Crystal; Space group; Functional; Result
orthorhombic Pd₂AgAu; Imma; r2SCAN; V/N 16 Å3/atom
cubic Au₇Ga; Fm3̄m; r2SCAN; "Drude plasma energy ħΩ_p 6.69 eV; rms Fermi velocity ⟨v_F²⟩^(1/2) 9.26 ×10⁵ m/s; λ × ρ0 10.8 ×10⁻¹⁶ Ω m²"